Q: What does r²SCAN give for intermetallic Sc<sub>3</sub>Ga [Immm, orthorhombic]?
A: The permittivity at 633 nm (ε1) is 0.95 and the permittivity at 633 nm (ε2) is 19.